Simulation summary

1. MgO [Fm-3m], F on O's site next to a vacancy of Mg, charge +1, spin 1, about Cs symmetry, nucleus: F with 5 Mg at 2.08 to 2.20 Å, part of the defect, 4.32 Å from the atom with the most spin: DD-PBE0 on HSE06 geometries (remark: HSE06, which gave the structure, may spread the hole too far) isotropic ¹⁹F hyperfine coupling constant -3.27 MHz, ¹⁹F dipolar hyperfine coupling T (A∥ = A_iso + 2T) 2.14 MHz, Voronoi atomic spin population ρ 0.000 electrons
2. monoclinic zirconium dioxide [P21/c, #14], chlorine-fluorine pair (Cl_O–F_i), charge +1, spin 1/2, on the O site with 3 Zr at a mean 2.09 Å, about C1 symmetry, nucleus: F with 3 Zr at 2.19 to 2.50 Å, 1 O at 2.40 Å and 1 Cl at 2.49 Å, part of the defect, 3.96 Å from the atom with the most spin: r2SCAN on HSE06 geometries (remark: this charge is never the stable one; in a test radical the isotropic part was over 25% off the all-electron value) isotropic ¹⁹F hyperfine coupling constant 10.1 MHz, ¹⁹F dipolar hyperfine coupling T (A∥ = A_iso + 2T) 14.8 MHz
3. ordered Hf0.5Zr0.5O2 [Pc, #7], fluorine-lanthanum pair (F_O–La_Zr), polar orthorhombic phase, Hf and Zr in alternate (001) planes, charge -1, spin 1/2, on the O site with 1 Hf and 2 Zr at a mean 2.11 Å, about C1 symmetry, nucleus: F with 1 Zr at 2.17 Å, 1 Hf at 2.18 Å and 1 La at 2.45 Å, part of the defect, 2.17 Å from the atom with the most spin: HSE06 (remark: this charge is never the stable one; in a test radical the isotropic part was over 25% off the all-electron value) isotropic ¹⁹F hyperfine coupling constant -5.31 MHz, ¹⁹F dipolar hyperfine coupling T (A∥ = A_iso + 2T) 10.9 MHz
4. 4H-SiC [P63mc], F on C's site next to vanadium (V, which isn't a vacancy) on Si's site, 4H polytype, charge 0, spin 1, on the hexagonal site of Si and the quasi-cubic site of C, about Cs symmetry, nucleus: F with 1 Si at 1.65 Å and 1 V at 1.95 Å, part of the defect, 1.95 Å from the atom with the most spin: HSE06 (remark: rough, as it's sensitive to the k-mesh; in a test radical the isotropic part was over 25% off the all-electron value) isotropic ¹⁹F hyperfine coupling constant -4.46 MHz, ¹⁹F dipolar hyperfine coupling T (A∥ = A_iso + 2T) 13.1 MHz
5. alpha-aluminum oxide, fluorine-zirconium pair (F_O–Zr_Al), charge -1, spin 1/2, about C1 symmetry, nucleus: F with 1 Al at 1.73 Å and 1 Zr at 2.11 Å, part of the defect, 2.11 Å from the atom with the most spin: HSE06 (remark: in a test radical the isotropic part was over 25% off the all-electron value) isotropic ¹⁹F hyperfine coupling constant 51.8 MHz, ¹⁹F dipolar hyperfine coupling T (A∥ = A_iso + 2T) 59.2 MHz